Calculated properties

Within r²SCAN+rVV10, a bilayer of H-MoSTe (Te-Mo-S from the bottom) on MoSe2 with its upper layer shifted 7/12 of the cell's long diagonal from AbA AbA stacking (sites lettered from the bottom, anions in capitals, strained to a common lattice, AbA BcB is at 1/3) (remark: not checked against measurements) is found to have an energy relative to AbA BcB stacking of 2.37 meV per unit cell, an interlayer spacing between the facing atomic planes of 3.519 Å and an electrostatic potential step (vacuum above minus below) of -1376.5 mV. bilayer MoSSe in AbA/AbA stacking with the S planes facing (bottom layer Se-Mo-S, top layer S-Mo-Se, read upward) (at -2% biaxial strain, sites lettered from the bottom, anions in capitals) was studied in optB86b-vdW (remark: not checked against measurements; sensitive to the choice of valence shells), where its energy relative to AbA BcB stacking equals 70.15 meV per unit cell and its interlayer spacing between the facing atomic planes equals 3.625 Å.